## tetragonal GaMg3 (I4/mmm)
r2SCAN results
unscreened plasma frequency: 7.90 eV
rms Fermi velocity ⟨v_F²⟩^(1/2): 11.4 ×10⁵ m/s
ρ·λ: 9.31 ×10⁻¹⁶ Ω m²
minimum plasma energy ħω_p: 7.80 eV
ω_p,max: 8.10 eV
ρλ product along the best axis: 9.09 ×10⁻¹⁶ Ω m²

## Ta2Ni2Ir (P4/mbm)
r2SCAN results
unscreened plasma frequency: 3.39 eV
rms Fermi velocity ⟨v_F²⟩^(1/2): 4.44 ×10⁵ m/s
ρ·λ: 19.3 ×10⁻¹⁶ Ω m²
minimum plasma energy ħω_p: 2.46 eV
ω_p,max: 4.73 eV
ρλ product along the best axis: 10.2 ×10⁻¹⁶ Ω m²

## tetragonal Mg3Sc4Th (P4/mmm)
r2SCAN results
unscreened plasma frequency: 3.13 eV
rms Fermi velocity ⟨v_F²⟩^(1/2): 3.05 ×10⁵ m/s
ρ·λ: 16.6 ×10⁻¹⁶ Ω m²
minimum plasma energy ħω_p: 2.76 eV
ω_p,max: 3.29 eV
ρλ product along the best axis: 15.5 ×10⁻¹⁶ Ω m²

## orthorhombic Al8Ag2Cu3 (Cmmm)
r2SCAN results
unscreened plasma frequency: 6.45 eV
rms Fermi velocity ⟨v_F²⟩^(1/2): 10.8 ×10⁵ m/s
ρ·λ: 13.4 ×10⁻¹⁶ Ω m²
minimum plasma energy ħω_p: 5.75 eV
ω_p,max: 6.92 eV
ρλ product along the best axis: 11.7 ×10⁻¹⁶ Ω m²

## orthorhombic Au5SrGe2 (Immm)
r2SCAN results
unscreened plasma frequency: 4.60 eV
rms Fermi velocity ⟨v_F²⟩^(1/2): 7.66 ×10⁵ m/s
ρ·λ: 18.6 ×10⁻¹⁶ Ω m²
minimum plasma energy ħω_p: 4.37 eV
ω_p,max: 4.87 eV
ρλ product along the best axis: 17.5 ×10⁻¹⁶ Ω m²

## cubic GaCrRh2 (Fm-3m)
r2SCAN results
unscreened plasma frequency: 2.15 eV
rms Fermi velocity ⟨v_F²⟩^(1/2): 1.67 ×10⁵ m/s
ρ·λ: 19.6 ×10⁻¹⁶ Ω m²

## orthorhombic YLa3Ge2C (Immm)
r2SCAN results
unscreened plasma frequency: 1.13 eV
rms Fermi velocity ⟨v_F²⟩^(1/2): 3.22 ×10⁵ m/s
ρ·λ: 138 ×10⁻¹⁶ Ω m²
minimum plasma energy ħω_p: 1.08 eV
ω_p,max: 1.20 eV
ρλ product along the best axis: 130 ×10⁻¹⁶ Ω m²

## monoclinic AgSrBa4 (P21/m)
r2SCAN results
unscreened plasma frequency: 1.20 eV
rms Fermi velocity ⟨v_F²⟩^(1/2): 2.02 ×10⁵ m/s
ρ·λ: 76.9 ×10⁻¹⁶ Ω m²
minimum plasma energy ħω_p: 1.13 eV
ω_p,max: 1.28 eV
ρλ product along the best axis: 73.5 ×10⁻¹⁶ Ω m²

## rhombohedral Pd3Ca2Ge (R-3m)
r2SCAN results
unscreened plasma frequency: 4.20 eV
rms Fermi velocity ⟨v_F²⟩^(1/2): 6.84 ×10⁵ m/s
ρ·λ: 20.5 ×10⁻¹⁶ Ω m²
minimum plasma energy ħω_p: 3.48 eV
ω_p,max: 5.37 eV
ρλ product along the best axis: 13.6 ×10⁻¹⁶ Ω m²

## L21 CrCo2Si
r2SCAN results
unscreened plasma frequency: 3.04 eV
rms Fermi velocity ⟨v_F²⟩^(1/2): 2.65 ×10⁵ m/s
ρ·λ: 16.0 ×10⁻¹⁶ Ω m²
current spin polarisation P: 100 %

## hexagonal Ni12Gd2P7 (P-6)
r2SCAN results
unscreened plasma frequency: 1.92 eV
rms Fermi velocity ⟨v_F²⟩^(1/2): 1.91 ×10⁵ m/s
ρ·λ: 28.6 ×10⁻¹⁶ Ω m²
minimum plasma energy ħω_p: 1.24 eV
ω_p,max: 2.83 eV
ρλ product along the best axis: 14.2 ×10⁻¹⁶ Ω m²

## orthorhombic ordered Ba0.5Sr0.5Ni (Amm2)
r2SCAN results
unscreened plasma frequency: 2.35 eV
rms Fermi velocity ⟨v_F²⟩^(1/2): 3.33 ×10⁵ m/s
ρ·λ: 31.5 ×10⁻¹⁶ Ω m²
minimum plasma energy ħω_p: 2.11 eV
ω_p,max: 2.76 eV
ρλ product along the best axis: 21.5 ×10⁻¹⁶ Ω m²

## tetragonal Mg4ScLa3 (P4/mmm)
r2SCAN results
unscreened plasma frequency: 2.43 eV
rms Fermi velocity ⟨v_F²⟩^(1/2): 2.91 ×10⁵ m/s
ρ·λ: 27.9 ×10⁻¹⁶ Ω m²
minimum plasma energy ħω_p: 1.74 eV
ω_p,max: 2.71 eV
ρλ product along the best axis: 22.3 ×10⁻¹⁶ Ω m²

## Rh2SbAs (Pmn21)
r2SCAN results
unscreened plasma frequency: 3.23 eV
rms Fermi velocity ⟨v_F²⟩^(1/2): 4.18 ×10⁵ m/s
ρ·λ: 22.0 ×10⁻¹⁶ Ω m²
minimum plasma energy ħω_p: 2.49 eV
ω_p,max: 3.63 eV
ρλ product along the best axis: 17.2 ×10⁻¹⁶ Ω m²

## tetragonal Pt4MnCa2Si3 (P-4m2)
r2SCAN results
unscreened plasma frequency: 3.32 eV
rms Fermi velocity ⟨v_F²⟩^(1/2): 4.33 ×10⁵ m/s
ρ·λ: 20.0 ×10⁻¹⁶ Ω m²
minimum plasma energy ħω_p: 1.44 eV
ω_p,max: 3.94 eV
ρλ product along the best axis: 14.4 ×10⁻¹⁶ Ω m²

## hexagonal TaSnS2 (P63/mmc)
r2SCAN results
unscreened plasma frequency: 4.34 eV
rms Fermi velocity ⟨v_F²⟩^(1/2): 8.27 ×10⁵ m/s
ρ·λ: 25.3 ×10⁻¹⁶ Ω m²
minimum plasma energy ħω_p: 2.54 eV
ω_p,max: 5.00 eV
ρλ product along the best axis: 19.3 ×10⁻¹⁶ Ω m²

## Hf2InP (R-3m)
r2SCAN results
unscreened plasma frequency: 3.39 eV
rms Fermi velocity ⟨v_F²⟩^(1/2): 5.45 ×10⁵ m/s
ρ·λ: 24.7 ×10⁻¹⁶ Ω m²
minimum plasma energy ħω_p: 3.33 eV
ω_p,max: 3.51 eV
ρλ product along the best axis: 23.8 ×10⁻¹⁶ Ω m²

## orthorhombic AlRu5Sc6 (Immm)
r2SCAN results
unscreened plasma frequency: 3.96 eV
rms Fermi velocity ⟨v_F²⟩^(1/2): 5.21 ×10⁵ m/s
ρ·λ: 17.3 ×10⁻¹⁶ Ω m²
minimum plasma energy ħω_p: 3.56 eV
ω_p,max: 4.54 eV
ρλ product along the best axis: 13.9 ×10⁻¹⁶ Ω m²

## CaMgPt2Al (I-4m2)
r2SCAN results
unscreened plasma frequency: 5.54 eV
rms Fermi velocity ⟨v_F²⟩^(1/2): 7.90 ×10⁵ m/s
ρ·λ: 13.4 ×10⁻¹⁶ Ω m²
minimum plasma energy ħω_p: 5.24 eV
ω_p,max: 6.09 eV
ρλ product along the best axis: 11.9 ×10⁻¹⁶ Ω m²

## Zr2CuAg (P4mm)
r2SCAN results
unscreened plasma frequency: 4.58 eV
rms Fermi velocity ⟨v_F²⟩^(1/2): 5.16 ×10⁵ m/s
ρ·λ: 12.4 ×10⁻¹⁶ Ω m²
minimum plasma energy ħω_p: 4.22 eV
ω_p,max: 4.76 eV
ρλ product along the best axis: 11.4 ×10⁻¹⁶ Ω m²

## monoclinic Rh3Sc2Si5 (C2/c)
r2SCAN results
unscreened plasma frequency: 2.11 eV
rms Fermi velocity ⟨v_F²⟩^(1/2): 2.78 ×10⁵ m/s
ρ·λ: 35.5 ×10⁻¹⁶ Ω m²
minimum plasma energy ħω_p: 1.90 eV
ω_p,max: 2.33 eV
ρλ product along the best axis: 28.7 ×10⁻¹⁶ Ω m²

## InTi4S8 (R-3m)
r2SCAN results
unscreened plasma frequency: 1.96 eV
rms Fermi velocity ⟨v_F²⟩^(1/2): 3.10 ×10⁵ m/s
ρ·λ: 41.3 ×10⁻¹⁶ Ω m²
minimum plasma energy ħω_p: 0.99 eV
ω_p,max: 2.29 eV
ρλ product along the best axis: 30.5 ×10⁻¹⁶ Ω m²

## tetragonal Zn4NiTi5 (P4/mmm)
r2SCAN results
unscreened plasma frequency: 4.21 eV
rms Fermi velocity ⟨v_F²⟩^(1/2): 3.75 ×10⁵ m/s
ρ·λ: 11.5 ×10⁻¹⁶ Ω m²
minimum plasma energy ħω_p: 3.09 eV
ω_p,max: 4.67 eV
ρλ product along the best axis: 9.32 ×10⁻¹⁶ Ω m²

## tetragonal FeMnCr2N (P4/mmm)
r2SCAN results
unscreened plasma frequency: 4.01 eV
rms Fermi velocity ⟨v_F²⟩^(1/2): 3.86 ×10⁵ m/s
ρ·λ: 12.9 ×10⁻¹⁶ Ω m²
minimum plasma energy ħω_p: 3.93 eV
ω_p,max: 4.16 eV
ρλ product along the best axis: 12.5 ×10⁻¹⁶ Ω m²

## tetragonal Al5NiY (P4/mmm)
r2SCAN results
unscreened plasma frequency: 5.15 eV
rms Fermi velocity ⟨v_F²⟩^(1/2): 7.81 ×10⁵ m/s
ρ·λ: 15.4 ×10⁻¹⁶ Ω m²
minimum plasma energy ħω_p: 3.46 eV
ω_p,max: 5.81 eV
ρλ product along the best axis: 12.4 ×10⁻¹⁶ Ω m²

## monoclinic ZnAuCa3 (C2/m)
r2SCAN results
unscreened plasma frequency: 3.35 eV
rms Fermi velocity ⟨v_F²⟩^(1/2): 4.27 ×10⁵ m/s
ρ·λ: 20.4 ×10⁻¹⁶ Ω m²
minimum plasma energy ħω_p: 3.17 eV
ω_p,max: 3.57 eV
ρλ product along the best axis: 18.7 ×10⁻¹⁶ Ω m²

## cubic InAg4Y (F-43m)
r2SCAN results
unscreened plasma frequency: 1.12 eV
rms Fermi velocity ⟨v_F²⟩^(1/2): 3.83 ×10⁵ m/s
ρ·λ: 185 ×10⁻¹⁶ Ω m²

## Mn3Pd4Al (I4/mmm)
r2SCAN results
unscreened plasma frequency: 4.01 eV
rms Fermi velocity ⟨v_F²⟩^(1/2): 5.50 ×10⁵ m/s
ρ·λ: 18.0 ×10⁻¹⁶ Ω m²
minimum plasma energy ħω_p: 3.88 eV
ω_p,max: 4.07 eV
ρλ product along the best axis: 17.6 ×10⁻¹⁶ Ω m²

## Zr2PdAl6 (P-3m1)
r2SCAN results
unscreened plasma frequency: 3.03 eV
rms Fermi velocity ⟨v_F²⟩^(1/2): 5.16 ×10⁵ m/s
ρ·λ: 30.2 ×10⁻¹⁶ Ω m²
minimum plasma energy ħω_p: 2.63 eV
ω_p,max: 3.69 eV
ρλ product along the best axis: 20.7 ×10⁻¹⁶ Ω m²

## monoclinic Zr5N6 (C2/m)
r2SCAN results
unscreened plasma frequency: 4.40 eV
rms Fermi velocity ⟨v_F²⟩^(1/2): 6.16 ×10⁵ m/s
ρ·λ: 16.2 ×10⁻¹⁶ Ω m²
minimum plasma energy ħω_p: 4.08 eV
ω_p,max: 4.73 eV
ρλ product along the best axis: 14.2 ×10⁻¹⁶ Ω m²

## orthorhombic CoCr3V4 (Pmmm)
r2SCAN results
unscreened plasma frequency: 4.29 eV
rms Fermi velocity ⟨v_F²⟩^(1/2): 4.34 ×10⁵ m/s
ρ·λ: 12.8 ×10⁻¹⁶ Ω m²
minimum plasma energy ħω_p: 4.05 eV
ω_p,max: 4.43 eV
ρλ product along the best axis: 11.8 ×10⁻¹⁶ Ω m²

## SrAg2Sn2 (I4/mmm)
r2SCAN results
unscreened plasma frequency: 5.43 eV
rms Fermi velocity ⟨v_F²⟩^(1/2): 9.56 ×10⁵ m/s
ρ·λ: 16.1 ×10⁻¹⁶ Ω m²
minimum plasma energy ħω_p: 4.88 eV
ω_p,max: 6.40 eV
ρλ product along the best axis: 12.2 ×10⁻¹⁶ Ω m²